Simulation summary

With r2SCAN+rVV10, we obtain for Ba3Pd4Bi4 (space group Pmmm) a colour CIELAB (L*) of 71, a colour CIELAB (a*) of -2, a colour CIELAB (b*) of 1 and a colour CIELAB (C*) of 2.